Calculated properties

[PBEsol] Li3SbTe4 in P-43m, neutral Te-on-Sb antisite, 32-atom cell: total spin moment ms of the cell = 0.989 μ_B, maximum atom-resolved spin moment = 0.088 μ_B
[PBEsol] MgSnN2 in P3m1: B0 = 123 GPa
[GFN1-xTB (tight binding)] ordered Si0.375Ge0.625 in P-43m: volume per atom = 23 A^3/atom
[PBE] niobium (remark: doubtful): near-Fermi-level density of states (DOS, window half-width ≈ 0.4 eV) = 1.407 states/eV per atom